DFT results

MgPt5Bi (P4/mmm) was studied in DFT-r2SCAN, where its plasma frequency ω$_{p}$ equals 4.38 eV, its RMS Fermi velocity equals 5.29 ×10⁵ m/s, its ρλ equals 16.1 ×10⁻¹⁶ Ω m², its smallest intraband plasma frequency equals 4.35 eV, its largest principal value of ω$_{p}$ equals 4.43 eV and its product of resistivity and electron mean free path along the most favourable axis equals 15.0 ×10⁻¹⁶ Ω m².
Ru$_{2}$YLaSi$_{4}$ (Pm, no. 6) was studied in DFT-r2SCAN, where its plasma frequency ω$_{p}$ equals 3.49 eV, its RMS Fermi velocity equals 4.53 ×10⁵ m/s, its ρλ equals 20.8 ×10⁻¹⁶ Ω m², its smallest intraband plasma frequency equals 2.79 eV, its largest principal value of ω$_{p}$ equals 3.89 eV and its product of resistivity and electron mean free path along the most favourable axis equals 16.5 ×10⁻¹⁶ Ω m².
InNbTe2 (P-6m2) was studied in r2SCAN+rVV10, where its plasma frequency ω$_{p}$ equals 2.77 eV, its RMS Fermi velocity equals 4.22 ×10⁵ m/s, its ρλ equals 29.3 ×10⁻¹⁶ Ω m², its smallest intraband plasma frequency equals 2.35 eV, its largest principal value of ω$_{p}$ equals 2.96 eV and its product of resistivity and electron mean free path along the most favourable axis equals 26.5 ×10⁻¹⁶ Ω m².
Within DFT-r2SCAN, ZnPdMg$_{2}$Ba (P4/mmm, no. 123) is found to have a plasma frequency ω$_{p}$ of 3.59 eV, an RMS Fermi velocity of 4.86 ×10⁵ m/s, a ρλ of 20.2 ×10⁻¹⁶ Ω m², a smallest intraband plasma frequency of 3.46 eV, a largest principal value of ω$_{p}$ of 3.84 eV and a product of resistivity and electron mean free path along the most favourable axis of 18.8 ×10⁻¹⁶ Ω m².
CrMn2As4 (C2/m) was studied in DFT-r2SCAN, where its plasma frequency ω$_{p}$ equals 3.80 eV, its RMS Fermi velocity equals 5.70 ×10⁵ m/s, its ρλ equals 20.7 ×10⁻¹⁶ Ω m², its smallest intraband plasma frequency equals 3.15 eV, its largest principal value of ω$_{p}$ equals 4.59 eV and its product of resistivity and electron mean free path along the most favourable axis equals 15.2 ×10⁻¹⁶ Ω m².
Pd$_{2}$La$_{2}$Te (P4/mbm, no. 127) was studied in r2SCAN+rVV10, where its plasma frequency ω$_{p}$ equals 3.00 eV, its RMS Fermi velocity equals 5.24 ×10⁵ m/s, its ρλ equals 29.7 ×10⁻¹⁶ Ω m², its smallest intraband plasma frequency equals 2.73 eV, its largest principal value of ω$_{p}$ equals 3.12 eV and its product of resistivity and electron mean free path along the most favourable axis equals 27.4 ×10⁻¹⁶ Ω m².
Bi$_{4}$Ni$_{2}$Mg (Cmcm, no. 63) was studied in r2SCAN+rVV10, where its plasma frequency ω$_{p}$ equals 4.21 eV, its RMS Fermi velocity equals 6.32 ×10⁵ m/s, its ρλ equals 18.8 ×10⁻¹⁶ Ω m², its smallest intraband plasma frequency equals 3.04 eV, its largest principal value of ω$_{p}$ equals 4.70 eV and its product of resistivity and electron mean free path along the most favourable axis equals 15.0 ×10⁻¹⁶ Ω m².
Zn$_{6}$Rh$_{5}$ (Immm, no. 71) was studied in DFT-r2SCAN, where its plasma frequency ω$_{p}$ equals 4.91 eV, its RMS Fermi velocity equals 5.07 ×10⁵ m/s, its ρλ equals 11.5 ×10⁻¹⁶ Ω m², its smallest intraband plasma frequency equals 4.31 eV, its largest principal value of ω$_{p}$ equals 5.43 eV and its product of resistivity and electron mean free path along the most favourable axis equals 9.99 ×10⁻¹⁶ Ω m².
Pd$_{4}$Ca$_{3}$Sb$_{4}$ (Immm, no. 71) was studied in DFT-r2SCAN, where its plasma frequency ω$_{p}$ equals 3.32 eV, its RMS Fermi velocity equals 4.96 ×10⁵ m/s, its ρλ equals 23.8 ×10⁻¹⁶ Ω m², its smallest intraband plasma frequency equals 2.42 eV, its largest principal value of ω$_{p}$ equals 3.79 eV and its product of resistivity and electron mean free path along the most favourable axis equals 18.7 ×10⁻¹⁶ Ω m².
InCo$_{6}$Y$_{12}$ (Im$\bar{3}$, no. 204) was studied in DFT-r2SCAN, where its plasma frequency ω$_{p}$ equals 1.23 eV, its RMS Fermi velocity equals 1.41 ×10⁵ m/s, its ρλ equals 50.3 ×10⁻¹⁶ Ω m² and its charge-current spin polarization P$_{j}$ equals -29 %.
Within DFT-r2SCAN, Sn$_{2}$CuRhLa (P2$_{1}$/m, no. 11) is found to have a plasma frequency ω$_{p}$ of 4.60 eV, an RMS Fermi velocity of 5.95 ×10⁵ m/s, a ρλ of 14.6 ×10⁻¹⁶ Ω m², a smallest intraband plasma frequency of 3.55 eV, a largest principal value of ω$_{p}$ of 5.09 eV and a product of resistivity and electron mean free path along the most favourable axis of 12.3 ×10⁻¹⁶ Ω m².
Ag$_{2}$AsTeS$_{4}$ (P1, no. 1) was studied in r2SCAN+rVV10, where its plasma frequency ω$_{p}$ equals 2.17 eV, its RMS Fermi velocity equals 4.35 ×10⁵ m/s, its ρλ equals 46.3 ×10⁻¹⁶ Ω m², its smallest intraband plasma frequency equals 0.60 eV, its largest principal value of ω$_{p}$ equals 2.85 eV and its product of resistivity and electron mean free path along the most favourable axis equals 28.2 ×10⁻¹⁶ Ω m².